Computed values

Compound	Symmetry	Case	Theory	Result
CuNbO3F	P-1	(001) surface, O termination above O and Cu	r²SCAN	site-projected magnetic moment of the outermost Cu atoms 0.66 μB
zinc-blende MnSe	F-43m	(100) surface, ending in half a plane of Mn over Se	r²SCAN	site-projected magnetic moment of the outermost Mn atoms 4.07 μB
Ca2MnO4 (dicalcium manganate)	I4/mmm	(100) surface, Ca2MnO4 termination above Ca2MnO4	r²SCAN+U	site-projected magnetic moment of the outermost Mn atoms 2.42 μB
In3CrF6	R-3	(11-20) surface, ending in In over In, 4 F, In and F	r²SCAN+U	site-projected magnetic moment of the outermost Cr atoms 2.40 μB